monoclinic Mg₂Cd₂STe₃ (space group Cm), (010) slab, d_slab = 11.1 Å | r²SCAN+D4 | IP 5.8 eV
orthorhombic Zr₂TiGeO₈ (space group Imm2), (100) slab, d_slab = 9.9 Å | LDA | IP 7.2 eV
triclinic ScSeS (space group P-1), (110) slab, d_slab = 11.5 Å | PBEsol | IP 5.8 eV
tetragonal Sn₅SSe₄ (space group I4/mmm), (001) slab, d_slab = 14.8 Å | LDA | IP 4.2 eV
tetragonal CdAs₂ (cadmium arsenide) (space group P4₁2₁2), (001) slab, d_slab = 20.6 Å | HSE06 | IP 4.9 eV
hexagonal BeZn₂STe₂ (space group P6₃mc), (10-10) slab, d_slab = 6.9 Å | r²SCAN | IP 5.3 eV
trigonal Ga₄NP₂As (space group P3m1), (11-20) slab, d_slab = 5.6 Å | HSE06 | IP 5.8 eV
monoclinic Sc₂GaAlN₄ (scandium gallium aluminum nitride) (space group C2/m), (010) slab, d_slab = 6.1 Å | EV93 | IP 3.5 eV
Sr2VN3 (space group C2/c), (001) surface, 12.2 Å film | r²SCAN+rVV10 | IP 4.0 eV
BaAu2SnS4 (space group I222), (010) surface, 11.5 Å film | r²SCAN+SOC | IP 6.1 eV
trigonal CsTiO₆I (space group P312), (11-20) slab, d_slab = 5.2 Å | PBEsol | IP 6.8 eV
trigonal Ge₃Si₂C (space group P3m1), (11-20) slab, d_slab = 3.7 Å | HSE06 | IP 5.2 eV
WSiC2 (space group R3m), (11-20) surface, 6.2 Å film | r²SCAN | IP 4.7 eV
rhombohedral AgInSe₂ (silver indium selenide) (space group R3m), (11-20) slab, d_slab = 8.6 Å | r²SCAN | IP 5.7 eV
monoclinic Sn₂ZrF₈ (tin zirconium fluoride) (space group C2/m), freestanding sheet, layer number N = 1 | rVV10 | IP 6.7 eV
NaCl-type BaPo, (110) slab, d_slab = 12.5 Å | r²SCAN | IP 3.9 eV
orthorhombic RbC (rubidium carbide) (space group Pnma), (010) slab, d_slab = 4.7 Å | AM05 | IP 2.3 eV
trigonal GeP (space group P-3m1), freestanding sheet, 2-layer slab | TASK | IP 5.0 eV
tetragonal Na₂AgCl₃ (sodium silver chloride) (space group I4/mmm), (110) slab, d_slab = 11.1 Å | r²SCAN | IP 5.5 eV
monoclinic HfVO₄ (hafnium vanadium oxide) (space group C2/m), (100) slab, d_slab = 12.1 Å | HSE06 | IP 6.5 eV
HfWO4 (space group I41md), (110) surface, 7.2 Å film | WC | IP 4.1 eV
tetragonal Rb₂N₃I (space group P4/mbm), (100) slab, d_slab = 12.4 Å | HSE06 | IP 6.0 eV
hexagonal CaCdPH (space group P6₃mc), (11-20) slab, d_slab = 8.4 Å | HSE06 | IP 4.7 eV
tetragonal Na₄InBr₅ (sodium indium bromide) (space group I4/m), (100) slab, d_slab = 19.2 Å | TM | IP 4.3 eV
ScAlCl6 (space group R3), sheet, 1 layer | r²SCAN+D3(BJ) | IP 8.4 eV
scheelite-type LuPO₄, (001) slab, d_slab = 8.2 Å | HSE06 | IP 8.4 eV
K2CdSbH (space group P21/m), (100) surface, 7.1 Å film | HSE06 | IP 2.2 eV
In4AlPSb4 (space group Imm2), (100) surface, 8.9 Å film | r²SCAN | IP 5.0 eV
VPt2SSe5 (space group Cm), sheet, 1 layer | rVV10 (remark: doubtful) | IP 5.3 eV
rhombohedral RbHS (space group R3m), (11-20) slab, d_slab = 7.7 Å | HSE12s | IP 5.3 eV
trigonal SrZnO₂ (strontium zinc oxide) (space group P3₁21), (10-10) slab, d_slab = 11.4 Å | HSE06 | IP 5.3 eV
monoclinic AgCd₂GaSe₄ (silver cadmium gallium selenide) (space group Cm), (010) slab, d_slab = 4.2 Å | r²SCAN | IP 5.9 eV